r2SCAN, of the electrons alone, at long wavelengths predicts that Sc2WO6 [P-31m] has an optical index n of 2.382 and a refractive index anisotropy (Δn) of 0.078. DFT (r2SCAN) gives Sr2MgWO6 [I4/m] a total magnetic moment per atom of 0.00 Bohr magnetons per atom. r2SCAN with the coupling to phonons gives Zr2TiMoGa2 [Immm] a r2SCAN Sommerfeld coefficient of 14.84 mJ/(mol K²). DFT (r2SCAN) gives CaAg2Ge2 [I4/mmm] a calculated E_gap of 0.00 eV.